DFT results

Within rev-vdW-DF2, SrIn2I4 (C2/m) (-0.8% isotropic strain within the (010) plane) is found to have an energy relative to the unstrained cell of 0.351 meV/atom and a mean in-plane stress, positive in tension of -0.162 GPa. ScIrSi (P-62m) was studied in r2SCAN meta-GGA, where its density equals 9.378 g/cm³, its mean distance to the nearest neighbour equals 2.577 Å, its lattice constant a equals 6.538 Å, its lattice constant c equals 3.806 Å and its mean distance from the Ir site to its 4 nearest neighbours equals 2.503 Å. Within AM05, Rh2AgZn3 (P4/mmm) is found to have a volume of 13.8 Å³/atom. SrCa3Te2S2 (Cmmm) was studied in r²SCANh+SOC, where its computed band gap equals 2.62 eV. SrAuSi (P63/mmc) was studied in DFT (PBEsol), where its lowest optical phonon at the zone centre (negative if imaginary) equals 53.47 cm⁻¹, its resistivity from phonons at 300 K (in the basal plane) equals 21.31 μΩ cm, its resistivity from phonons at 300 K (along c) equals 196.5 μΩ cm, its electron-phonon coupling constant λ equals 0.509 and its electrons' mean free path at 300 K equals 4.849 nm. Within DFT (PBEsol), Mg3SSe2 (Immm) (remark: without LO-TO splitting) is found to have a highest zone-center phonon frequency of 261 cm-1. Within HSE06 hybrid DFT, LuAl2Si2 (P-3m1) (+0.8% isotropic strain within the (0001) plane) is found to have a computed band gap of 0.00 eV. Ca3AgIn2 (P4/mmm) was studied in r2SCAN meta-GGA, where its density of states within about 0.4 eV of the Fermi level equals 0.501 states/eV per atom. Zr4PdHg (P4/mmm) was studied in r2SCAN meta-GGA, where its density of states within about 0.2 eV of the Fermi level equals 0.732 states/eV per atom. Na3TeF (Pm-3m) (ε = +3.6% along [111], all other strain components zero) was studied in r²SCAN+D4, where its lowest optical phonon at the zone centre (negative if imaginary) equals 94.88 cm⁻¹, its mean electronic relative permittivity equals 3.712, its long-wavelength refractive index (mean over directions) equals 1.927 and its birefringence (extraordinary less ordinary index) equals 0.022. 3C-BaOsO3 (8 GPa) was studied in r2SCAN meta-GGA (remark: without LO-TO splitting), where its highest zone-center phonon frequency equals 619 cm-1. AsSBr (P2_1/m) was studied in HSE06+D3, where its lattice constant a equals 6.299 Å, its lattice constant b equals 3.710 Å, its lattice constant c equals 6.720 Å, its density equals 3.953 g/cm³, its mean distance to the nearest neighbour equals 2.430 Å and its β of the conventional cell equals 90.89 °. Cu2ZnGeTe4 (I-4) (+2% uniaxial strain along [100]) was studied in DFT (PBEsol) (remark: without LO-TO splitting), where its highest zone-center phonon frequency equals 210 cm-1. Within DFT (PBEsol), Al6P5As (C222) is found to have a hole mass (harmonic mean over directions) of 0.323 m_e, a shear modulus (Hill average) of 44.39 GPa, a Young's modulus (Hill average) of 113.3 GPa, a Poisson's ratio (Hill average) of 0.276 and a Vickers hardness (empirical estimate) of 6.703 GPa. Ga2AlSbAs2 (Cm) was studied in r2SCAN meta-GGA, where its lowest optical phonon at the zone centre (negative if imaginary) equals 70.28 cm⁻¹, its mean lattice thermal conductivity at 300 K equals 26.82 W/(m K) and its mean lattice thermal conductivity at 300 K with a single isotope of each element equals 27.32 W/(m K). Ba6Co2NiGe3 (Cm) was studied in HSEsol (remark: doubtful), where its volume equals 37.3 Å³/atom.